Computed values

Task: estimate the r2SCAN ΔSCF on r2SCAN+rVV10 geometries result for a surface Zr atom (bonded to 6 O and H, and to C of the adsorbate; 1.3 Å below the adsorbate-free surface's top heavy atom) beside intact adsorbed InMe3 on monoclinic ZrO₂(1̄11) hydroxylated to 4.5 bridged OH groups/nm² (coverage 0.75 per nm²) (remark: its lab check passed, but had no case like this; a bond of the surface opens; less sure for a transition metal in a compound).
Answer: core-level Zr 3d5/2 binding-energy shift (relative to the substrate's own line) 0.31 eV, initial-state part of the Zr 3d5/2 shift (relative to the substrate's own line) 0.32 eV and final-state (screening) part of the Zr 3d5/2 shift (relative to the substrate's own line) -0.01 eV